Simulation summary

crystal	symmetry	case	theory	remark	result
aqueous cleavage of the Si-O bond of SiF3-OSi(CH3)3 (a cluster model of a silylated oxide or low-k film) by HF	-	3 further explicit waters, etchant at 1 mol/L, associative path	PBE0-D3(BJ)/SMD//B3LYP-D4	this method missed its lab check	ΔG(separated reactants → reactant complex) at 25 °C 28.3 kJ/mol; ΔG‡(TS1) relative to separated reactants (Si–F formation + 2 H transfers, 25 °C) 44.0 kJ/mol; Gibbs free energy of the first intermediate (adduct) relative to the separated reactants at 25 °C 17.9 kJ/mol; ΔG(isolated reactants → TS2) at 25 °C (Si-O formation and 2 H transfers in TS2) 41.7 kJ/mol; relative Gibbs energy of the adduct INT2 (25 °C, separated reactants as zero) 14.8 kJ/mol; free energy of the third transition state (Si-O bond breaking with hydrogen transfer) with respect to the isolated reactants at 25 °C 49.2 kJ/mol
polar orthorhombic (Pca21) Hf0.5Zr0.5O2 with Ti on 6.25% of the cation sites	-	(001) film at -3% biaxial strain, one quasi-random Hf15Zr15Ti2O64 cell	r2SCAN+rVV10	not checked against measurements	unit-cell edge length a 5.086 Å; b-axis length 4.868 Å; unit-cell parameter c 5.151 Å
clean 2×1 Si(001) with all top-layer sites occupied by germanium	-	reaction Al (adatom) + Ge (top layer) → Al (top layer) + Ge (adatom) (an adatom's exchange into the top layer), 2.36 nm² cell	transition-state theory on rev-vdW-DF2//r2SCAN+rVV10	not checked against measurements	log₁₀ of the first-order rate constant for barrier crossing at 400 °C, in s⁻¹ 8.9; log₁₀ of the first-order rate constant for barrier crossing at 600 °C, in s⁻¹ 9.8; log₁₀ of the first-order rate constant for barrier crossing at 800 °C, in s⁻¹ 10.4; log₁₀ of the first-order rate constant for barrier crossing at 1000 °C, in s⁻¹ 10.8
otherwise uncovered Si<sub>0.25</sub>Ge<sub>0.75</sub>(001)-2×1, commensurate with the silicon lattice at −3.0% strain	-	reaction H* + H* → H2(g) (recombinative desorption) at the two atoms of one dimer (Si-H and Si-H), 2.36 nm² cell	r2SCAN+rVV10	one random arrangement of the alloy	zero-point correction to the activation barrier -0.10 eV; zero-point energy correction to the reaction energy to the separated products -0.16 eV
V_O in a-In<sub>2</sub>O<sub>3</sub>	-	180-atom sample no. 4	HSE06 (relaxed in HSE06)	a learned potential made the glass; not checked against measurements	long-range migration enthalpy E<sub>m</sub> from the ground-state site, q = +2 1.19 eV
acid ionization [BF(OH)<sub>2</sub>(H<sub>2</sub>O)](aq) ⇌ H⁺(aq) + [BF(OH)<sub>3</sub>]⁻(aq)	-	-	PBE0-D3(BJ)/SMD//B3LYP-D4 with 12 explicit outer waters	the same calculation in ωB97M-V/SMD missed its lab check; the method's mean absolute error on like measurements is 2.2 log units	negative base-10 logarithm of the acid dissociation constant at 25 °C 3.9
Si	Fd-3m, #227	in shear on (001) along [100], other stresses relaxed	r2SCAN meta-GGA	-	relative change in shear-plane spacing at 1.4% shear strain 0.0 %; relative change in shear-plane spacing at 3.5% shear strain 0.1 %; relative change in shear-plane spacing at 7% shear strain 0.3 %; relative change in shear-plane spacing at 10.5% shear strain 0.7 %; relative change in shear-plane spacing at 14% shear strain 1.1 %; relative change in shear-plane spacing at 17.5% shear strain 1.4 %
amorphous InGaZnO4 of low density (4.75 g/cm³)	-	Zn atom (neighbours O at 1.88, 1.91 and 1.95 Å; nearest metal Ga at 2.97 Å; 4.56 Å from the defect) at an O vacancy (charge +1; the missing O was bonded to 1 In, 2 Ga and 1 Zn; nearest metals Ga at 1.9 Å, Ga at 2.1 Å, In at 2.3 Å, Zn at 2.5 Å and Ga at 2.9 Å)	r2SCAN meta-GGA	not checked against measurements; a learned potential made the glass; the isotropic part lacks core polarization; this form is never the stable one in HSE06	⁶⁷Zn isotropic hyperfine parameter A<sub>iso</sub> 30.2 MHz; principal ⁶⁷Zn hyperfine coupling constant of smallest magnitude 29.2 MHz; ⁶⁷Zn hyperfine tensor eigenvalue of second-largest magnitude 30.0 MHz; largest-magnitude ⁶⁷Zn A-tensor principal component 31.3 MHz